| formula | system | theory | remark | harmonic vibrational frequency [cm⁻¹] |
|---|---|---|---|---|
| H-passivated Si(100)-2×1 surface made up of H–Si–Si–H dimers | band of the antisymmetric B-Cl stretch of Cl bonded to B (one mode per cell) at the reacting site after the step Si-H* + BCl3 → Si-BCl2* + HCl, cell area 1.2 nm² | rev-vdW-DF2 | the product may have lower forms | 860 |